Crystal	Case	Method	Remark	Result
neutral F atom interacting with a neutral Ta atom in vacuum	lowest electronic state found, classical scattering by the repulsive part of the potential, by centre-of-mass energy	scalar-relativistic MP2	not checked against measurements	momentum-transfer cross section (at 100 eV) 2.87 Å²; momentum-transfer cross section (at 300 eV) 1.80 Å²; momentum-transfer cross section (at 1000 eV) 0.960 Å²; momentum-transfer cross section (at 3000 eV) 0.474 Å²
clean In2O3(111) (bixbyite, space group Ia-3)	surface O atom (bonded to H and 3 In; 0.1 Å above the adsorbate-free surface's top heavy atom) beside reacted acetylacetone (enol) (split into C5H7O2 (on In) and H (on O)), coverage 0.56 per nm²	PBEsol ΔSCF on r2SCAN+rVV10 geometries	other products may be lower	core-level O 1s binding energy (from the vacuum level of the adsorbate-free surface, calibrated to one measured line) 537.00 eV; core-level O 1s binding-energy shift (relative to the substrate's own line) 1.90 eV